DFT results

At the r²SCAN level, Br5Cu2In6O5 (space group Immm) shows a reflectivity difference ΔR between polarisations at λ = 555 nm of 27 points.
At the r²SCAN level, fluorite-type cobalt disilicide (space group Fm-3m) shows a signed spin polarisation of the current (majority +, minority −) of 0.00 %, an ωp,min over all directions of 6.54 eV, a maximum directional plasma frequency ωp,max of 6.54 eV, a resistivity–mean free path product of 9.3 10⁻¹⁶ Ω m², a ρ0λ along the optimal transport axis of 9.3 10⁻¹⁶ Ω m² and a ρλ along the worst axis of 9.3 10⁻¹⁶ Ω m².
According to r²SCAN, AgLi2Mg(110) surface (space group Fm-3m) has a γ_surf of 0.69 J/m^2.
According to r2SCAN+rVV10, for the best-conducting or the mean polarisation, La4SSe3 (space group Pm-3m) (remark: above a zero of ε1 at 2.15 eV that is too damped to count) has an energy ħω_pl of the lowest plasma resonance (highest-conductivity or mean polarisation) of 11.54 eV.